Computed values

## HfNb2C3 [P-3m1, no. 164], Ta incorporated on the Nb sublattice (Ta_Nb), 1 in 8
DFT (PBEsol) results
substitution energy: -0.16 eV

## (11-20)-oriented ThCd2 surface [P6/mmm, no. 191], 12.5 Å film
PET-OMat-S (machine-learned potential) results
surface energy: 0.86 J/m²

## Ti4W4Co4Ni3Pt [Immm, no. 71]
DFT (PBEsol) results
density of states within about 0.4 eV of the Fermi level: 0.980 states/eV per atom
energy of mixing from TiWCoPt and TiWCoNi in the Pmmm structure: 5.212 meV/atom

## ZrSSe [Pm], Ta substituting for Zr (next to 4 S and 2 Se), 1 in 8
HSE06+D3(BJ) results
remark: doubtful
net spin moment of the cell: 0.500 μB
largest spin moment on one atom: 0.192 μB